1. H-Si(110) surface with each top Si atom singly terminated, etch step (*Si)(*SiH)2SiH + H2(g) → (*SiH)2SiH2 + *SiH (H2 breaking the Si-Si back bond), 1.25 nm² supercell: r2SCAN+rVV10 (remark: not checked against measurements) adsorption energy E_ads before reaction (negative = exothermic) -0.02 eV, ΔE (separated reactants → product) 0.41 eV